In the lab, NaInSe2 (R-3m) shows a = 3.972, c = 20.89 Å (CsCl2I type). When NaInSe₂ (space group R-3m) is calculated with PBE, the D_calc is 4.926 g cm⁻³, the mean distance to the closest neighbouring atom is 2.866 Å, the cell parameter a is 4.038 Å, the unit cell dimension c is 21.18 Å and the average In-site bond length (6 nearest neighbors) is 2.804 Å.
Experimentally, unstrained InP (F-43m) has a density of 4.78 g/cm³ (single crystal, 298 K). We ran PBEsol on InP (+1.6% uniaxial strain along [001]) and found that its D_calc is 4.739 g cm⁻³, its mean distance to the closest neighbouring atom is 2.551 Å, its minimum first-shell coordination distance d_min of P is 2.551 Å, its longest P–neighbour distance in the first coordination sphere is 2.551 Å and its avg. transverse strain εT is -0.562 %.
When Ta₂Nb₂TiWN₆ (space group P-6) is calculated with PBE, the D_calc is 10.66 g cm⁻³, the mean distance to the closest neighbouring atom is 2.075 Å, the cell parameter a is 5.192 Å, the unit cell dimension c is 5.763 Å and the average Ti-site bond length (6 nearest neighbors) is 2.140 Å.
When SnGeO2 (space group R-3m) is calculated with PBEsol, the D_calc is 6.484 g cm⁻³, the mean distance to the closest neighbouring atom is 2.394 Å, the cell parameter a is 3.401 Å, the unit cell dimension c is 17.13 Å and the average O-site bond length (6 nearest neighbors) is 2.430 Å.
We ran PBE on BaCaTi₂O₆ (space group P-6m2) and found that its D_calc is 4.352 g cm⁻³, its mean distance to the closest neighbouring atom is 2.147 Å, its cell parameter a is 5.660 Å, its unit cell dimension c is 5.077 Å and its average Ti-site bond length (6 nearest neighbors) is 1.975 Å.
Experimentally, unstrained ZrN (Fm-3m) has a density of 7.1 g/cm³. We ran PBEsol on cubic ZrN (+1.5% biaxial strain in the (001) plane) and found that its D_calc is 7.220 g cm⁻³, its mean distance to the closest neighbouring atom is 2.265 Å, its minimum first-shell coordination distance d_min of Zr is 2.265 Å, its longest Zr–neighbour distance in the first coordination sphere is 2.311 Å and its out-of-plane strain ε⊥ for the (001) orientation is -0.528 %.
We ran PBEsol on Mo2CoNi (space group P4/mmm) (remark: doubtful) and found that its D_calc is 10.00 g cm⁻³, its mean distance to the closest neighbouring atom is 2.526 Å, its cell parameter a is 3.158 Å, its unit cell dimension c is 5.153 Å and its average Mo-site bond length (14 nearest neighbors) is 2.744 Å.
We ran r2SCAN on Sc₃HfRu₈ (space group R3m) and found that its D_calc is 9.626 g cm⁻³, its mean distance to the closest neighbouring atom is 2.718 Å, its cell parameter a is 5.154 Å, its unit cell dimension c is 25.24 Å and its average Ru-site bond length (6 nearest neighbors) is 2.577 Å.
In the lab, unstrained Mg2SiO4 (ringwoodite, Fd-3m) shows a density of 3.56 g/cm³. We ran PBEsol on gamma-Mg₂SiO₄ (-2% biaxial strain in the (001) plane) and found that its D_calc is 3.612 g cm⁻³, its mean distance to the closest neighbouring atom is 1.773 Å, its minimum first-shell coordination distance d_min of Mg is 2.028 Å, its longest Mg–neighbour distance in the first coordination sphere is 2.086 Å and its out-of-plane strain ε⊥ for the (001) orientation is 1.426 %.
When CoRu (space group R-3m) is calculated with PBEsol (remark: not the ground state), the D_calc is 11.16 g cm⁻³, the mean distance to the closest neighbouring atom is 2.545 Å, the cell parameter a is 2.581 Å, the unit cell dimension c is 12.38 Å and the average Ru-site bond length (12 nearest neighbors) is 2.563 Å.
We ran PBEsol on LaYCo4Cd4As4 (space group Pm) and found that its D_calc is 8.125 g cm⁻³, its mean distance to the closest neighbouring atom is 2.524 Å, its cell parameter a is 7.587 Å, its b is 3.857 Å, its unit cell dimension c is 8.564 Å and its β angle of the conventional unit cell is 98.43 degrees.
We ran PBE on ScRe₆Ge₆ (space group P6/mmm) and found that its D_calc is 12.56 g cm⁻³, its mean distance to the closest neighbouring atom is 2.648 Å, its cell parameter a is 5.351 Å, its unit cell dimension c is 8.517 Å and its average Re-site bond length (10 nearest neighbors) is 2.683 Å.
When MoWCo6 (space group P-6m2) is calculated with PBE, the D_calc is 11.36 g cm⁻³, the mean distance to the closest neighbouring atom is 2.502 Å, the cell parameter a is 5.110 Å, the unit cell dimension c is 4.094 Å and the average Mo-site bond length (12 nearest neighbors) is 2.549 Å.
When K₃TeF (space group Pm-3m) (+2.4% biaxial strain in the (001) plane) is calculated with PBEsol, the D_calc is 2.967 g cm⁻³, the mean distance to the closest neighbouring atom is 2.846 Å, the minimum first-shell coordination distance d_min of F is 2.583 Å, the longest F–neighbour distance in the first coordination sphere is 2.674 Å and the out-of-plane strain ε⊥ for the (001) orientation is -1.089 %.
When RuIrCuAg (space group P4mm) is calculated with PBEsol, the D_calc is 13.86 g cm⁻³, the mean distance to the closest neighbouring atom is 2.623 Å, the cell parameter a is 2.725 Å, the unit cell dimension c is 7.498 Å and the average Ag-site bond length (8 nearest neighbors) is 2.703 Å.
Experiment gives Mo (Im-3m) a density of 10.2 g/cm³ (bcc, 298 K) and a = 3.147 Å (bcc, polycrystal, 298 K, sintered bar and arc-cast ingot, polished section). When Mo is calculated with PBEsol, the D_calc is 10.36 g cm⁻³, the mean distance to the closest neighbouring atom is 2.713 Å, the cell parameter a is 3.133 Å and the average Mo-site bond length (8 nearest neighbors) is 2.713 Å.